First-principles data

formula; space group; theory; theoretical Eg^dir [eV]
H2MgF4; C2/m, monoclinic; SCAN0; 10.04